DFT results

Bi2Ti2O7 (Fd-3m), (331) face by r2SCAN (remark: perhaps lowered by a distortion) → γ_surf 0.8 J m⁻²
Y2InSi2 (P4/mbm), (310) face by r2SCAN → γ_surf 1.0 J m⁻²
Bi12GeO20 (I23), (110) face by r2SCAN → γ_surf 0.6 J m⁻²
Hg2WO4 (P21/c), (102) surface by r2SCAN → γ_surf 0.2 J m⁻²
PaAu2Sn (Fm-3m), (110) face by PBEsol → γ_surf 1.1 J m⁻²
NiGe(BO3)2 (R-3), (01-12) face by r²SCAN+U → γ_surf 1.2 J m⁻²
TiNb2C3 (I4/mmm), (110) face by r2SCAN → γ_surf 1.6 J m⁻²
Mn5Sn7 (I4mm), (110) face by r2SCAN → γ_surf 0.8 J m⁻²
MgHfS3 (R3c), (10-17) face by r2SCAN → γ_surf 0.7 J m⁻²
chalcopyrite ZnSnN2 (I-42d), (111) surface by r2SCAN (remark: may be polar) → γ_surf 1.9 J m⁻²
ordered ZnSnAs0.5P1.5 (C2), (20-1) face by r2SCAN (remark: may be polar) → γ_surf 0.9 J m⁻²
RbTlGa2Te3 (P2/m), (131) face by r²SCAN+rVV10 → γ_surf 0.3 J m⁻²